According to LAK on r2SCAN geometries, a Ga atom (bonded to 5 O; 2.58 Å from the defect) at an O vacancy (charge 0; the missing O was bonded to 2 In and 2 Ga; nearest metals Ga at 1.7 Å, In at 1.9 Å, Ga at 2.6 Å, In at 2.7 Å and Ga at 3.6 Å) in amorphous indium gallium zinc oxide with an atomic ratio of In:Ga:Zn = 2:3:1 (remark: such values missed their lab check; a learned potential made the glass) has a ⁷¹Ga NMR quadrupolar coupling parameter C_Q of 24.4 MHz.
According to HSE06 on r2SCAN geometries, a Ga atom (bonded to 5 O at 1.84 to 2.14 Å) in amorphous indium gallium zinc oxide with an atomic ratio of In:Ga:Zn = 1:2:1 (defect-free, quenched sample 7) (remark: such values missed their lab check; a learned potential made the glass) has a ⁷¹Ga NMR quadrupolar coupling parameter C_Q of 15.3 MHz.
According to DFT (r2SCAN), a Ga atom (neighbours O at 1.82, 1.82, 1.89 and 1.89 Å; nearest metal In at 3.14 Å; 2.32 Å from the defect) at interstitial H (charge +1; as a hydroxyl; nearest metals Ga at 2.3 Å, In at 2.4 Å, Ga at 2.6 Å, In at 3.0 Å and In at 3.4 Å) in amorphous In-Ga-O with In:Ga = 2:1 (remark: such values missed their lab check; a learned potential made the glass) has a ⁷¹Ga NMR quadrupolar coupling parameter C_Q of -20.4 MHz and a quadrupolar asymmetry of 0.17.
According to LAK on r2SCAN geometries, a Ga atom (bonded to 4 O; to 5 O without the defect; 2.55 Å from the defect) at an O vacancy (charge 0; the missing O was bonded to 2 In and 2 Ga; nearest metals Ga at 1.5 Å, In at 1.8 Å, In at 2.2 Å, Ga at 2.5 Å and Ga at 3.7 Å) in amorphous In-Ga-O with In:Ga = 1:2 (remark: such values missed their lab check; a learned potential made the glass) has a ⁷¹Ga NMR quadrupolar coupling parameter C_Q of 23.6 MHz.
According to LAK on r2SCAN geometries, a Ga atom (bonded to 5 O; 2.93 Å from the defect) at interstitial H (charge +1; as a hydroxyl; nearest metals Ga at 2.5 Å, In at 2.6 Å, Ga at 2.6 Å, In at 2.7 Å and In at 2.8 Å) in amorphous indium gallium zinc oxide with an atomic ratio of In:Ga:Zn = 3:2:1 (remark: such values missed their lab check; a learned potential made the glass) has a ⁷¹Ga NMR quadrupolar coupling parameter C_Q of 19.3 MHz.
At the DFT (r2SCAN) level, a Ga atom (bonded to 4 O; 3.84 Å from the defect) at interstitial H (charge +1; as a hydroxyl; nearest metals In at 2.5 Å, Ga at 2.7 Å, In at 2.7 Å, In at 2.8 Å and Ga at 2.9 Å) in amorphous In-Ga-O with In:Ga = 1:1 (remark: such values missed their lab check; a learned potential made the glass) shows a ⁷¹Ga NMR quadrupolar coupling parameter C_Q of -16.7 MHz and a quadrupolar asymmetry of 0.81.
At the DFT (r2SCAN) level, a Ga atom (bonded to 4 O; 3.56 Å from the defect) at an O vacancy (charge +2; the missing O was bonded to 2 Ga and 1 Zn; nearest metals Zn at 2.5 Å, Ga at 2.9 Å, Ga at 2.9 Å, Zn at 2.9 Å and Ga at 3.1 Å) in amorphous Ga-Zn-O with Ga:Zn = 1:1 (remark: such values missed their lab check; a learned potential made the glass; includes a lasting rearrangement of the glass) shows a ⁷¹Ga NMR quadrupolar coupling parameter C_Q of 15.5 MHz and a quadrupolar asymmetry of 0.34.
At the HSE06 on r2SCAN geometries level, a Ga atom (with a share of the trapped electrons; neighbours O at 1.92, 1.93 and 1.94 Å; nearest metal Zn at 2.45 Å; 1.74 Å from the defect) at an O vacancy (charge 0; the missing O was bonded to 1 In, 1 Ga and 1 Zn; nearest metals Ga at 1.7 Å, Zn at 1.8 Å, Zn at 2.6 Å, In at 2.9 Å and Ga at 3.7 Å) in amorphous indium gallium zinc oxide with an atomic ratio of In:Ga:Zn = 2:1:2 (remark: such values missed their lab check; a learned potential made the glass) shows a ⁷¹Ga NMR quadrupolar coupling parameter C_Q of -25.4 MHz and a quadrupolar asymmetry of 0.33.
At the DFT (r2SCAN) level, a Ga atom (bonded to 4 O at 1.80 to 1.88 Å) (the lower in coupling of 2 such) in amorphous In-Ga-O with In:Ga = 1:5 (defect-free, quenched sample 7) (remark: such values missed their lab check; a learned potential made the glass) shows a ⁷¹Ga NMR quadrupolar coupling parameter C_Q of -20.0 MHz and a quadrupolar asymmetry of 0.41.
At the HSE06 on r2SCAN geometries level, a Ga atom (neighbours O at 1.83, 1.83, 1.84 and 1.85 Å; nearest metal Ga at 3.03 Å; 2.19 Å from the defect) at an O vacancy (charge +2; the missing O was bonded to 3 Ga; nearest metals Ga at 2.0 Å, Ga at 2.2 Å, Ga at 2.2 Å, Ga at 3.1 Å and Ga at 3.6 Å) in amorphous Ga-Zn-O with Ga:Zn = 5:1 (remark: such values missed their lab check; a learned potential made the glass) shows a ⁷¹Ga NMR quadrupolar coupling parameter C_Q of 20.3 MHz and a quadrupolar asymmetry of 0.25.
At the DFT (r2SCAN) level, a Ga atom (bonded to 4 O; 3.97 Å from the defect) at an O vacancy with one H 3.1 Å away (charge -1; as H on metal; the missing O was bonded to 3 Ga; the metals nearest to the vacant site are Ga at 1.6 Å, Ga at 2.3 Å, Ga at 2.6 Å, Ga at 3.0 Å and Zn at 3.2 Å) in amorphous indium gallium zinc oxide with an atomic ratio of In:Ga:Zn = 1:4:1 (remark: such values missed their lab check; a learned potential made the glass; it may ionize in a larger cell; metals trap two of the electrons, and in HSE06 such forms are almost never as stable as charge +1; includes a lasting rearrangement of the glass) shows a ⁷¹Ga NMR quadrupolar coupling parameter C_Q of -14.3 MHz and a quadrupolar asymmetry of 0.88.
According to DFT (r2SCAN), a Ga atom (bonded to 5 O; to 4 O without the defect; 2.39 Å from the defect) at interstitial H (charge -1; as a hydroxyl; nearest metals Ga at 2.4 Å, Ga at 2.5 Å, Ga at 2.8 Å, Ga at 3.0 Å and Ga at 3.0 Å) in a-Ga2O3 (remark: such values missed their lab check; a learned potential made the glass; metals trap two of the electrons; includes a lasting rearrangement of the glass) has a ⁷¹Ga NMR quadrupolar coupling parameter C_Q of 17.7 MHz and a quadrupolar asymmetry of 0.43.
According to HSE06 on r2SCAN geometries, a Ga atom (bonded to 4 O at 1.84 to 1.87 Å) in amorphous indium gallium zinc oxide with an atomic ratio of In:Ga:Zn = 4:1:1 (defect-free, quenched sample 7) (remark: such values missed their lab check; a learned potential made the glass) has a ⁷¹Ga NMR quadrupolar coupling parameter C_Q of -18.7 MHz.
At the HSE06 on r2SCAN geometries level, a Ga atom (bonded to 4 O at 1.81 to 1.86 Å) (the lower in coupling of 2 such) in amorphous Ga-Zn-O with Ga:Zn = 2:1 (defect-free, quenched sample 5) (remark: such values missed their lab check; a learned potential made the glass) shows a ⁷¹Ga NMR quadrupolar coupling parameter C_Q of -16.8 MHz.
According to LAK on r2SCAN geometries, a Ga atom (bonded to 4 O; 3.12 Å from the defect) at interstitial H (charge -1; as H on metal; nearest metals Ga at 1.5 Å, Ga at 2.6 Å, Zn at 2.9 Å, Zn at 3.0 Å and Ga at 3.1 Å) in amorphous Ga-Zn oxide (Ga:Zn = 1:2) (remark: such values missed their lab check; a learned potential made the glass; usually not the lowest form at this charge; includes a lasting rearrangement of the glass; the sign means little, as η is near 1) has a ⁷¹Ga NMR quadrupolar coupling parameter C_Q of 12.7 MHz.
According to LAK on r2SCAN geometries, a Ga atom (bonded to 4 O; 3.70 Å from the defect) at an O vacancy with one H 4.8 Å away (charge -1; as H on metal; the missing O was bonded to 1 In and 2 Zn; the metals nearest to the vacant site are In at 1.4 Å, Zn at 2.0 Å, Zn at 2.5 Å, Zn at 3.1 Å and Zn at 3.3 Å) in amorphous indium gallium zinc oxide with an atomic ratio of In:Ga:Zn = 1:1:2 (remark: such values missed their lab check; a learned potential made the glass; metals trap two of the electrons, and in HSE06 such forms are almost never as stable as charge +1) has a ⁷¹Ga NMR quadrupolar coupling parameter C_Q of 31.5 MHz.